W2Hf2N5 in No. 12 was studied in PET-OMat-S (machine-learned potential), where its formation energy equals -1.00 eV atom⁻¹.
Within DFT (PBEsol), HfZrPb2O6 in No. 99 is found to have a formation energy of -2.61 eV atom⁻¹.
Within rVV10, GeS in Fm-3m is found to have a formation energy of -0.39 eV atom⁻¹. As measured, GeS (Pnma) has a formation enthalpy of -69 kJ/mol (298 K).
Within DFT (PBE), Hf2MgO5 in No. 63 is found to have a formation energy of -3.35 eV atom⁻¹.
A 2D slab of Sc2SeTe2 was studied in DFT (PBEsol), where its formation energy equals -1.31 eV atom⁻¹.
Within SevenNet-0 (machine-learned potential), Zr6TiTe2 in P-62m is found to have a formation energy of -0.42 eV atom⁻¹.
SiO2 in P6222 was studied in TPSS (remark: doubtful: it includes the strain energy of another functional's geometry), where its formation energy equals -2.88 eV atom⁻¹. When SiO2 (low-quartz, P3121) is measured, the formation enthalpy is -910.6 kJ/mol, or -3.1461 eV/atom (298 K).
Within PET-OMat-S (machine-learned potential), HfTi2NiSi4 in Pm is found to have a formation energy of -0.56 eV atom⁻¹.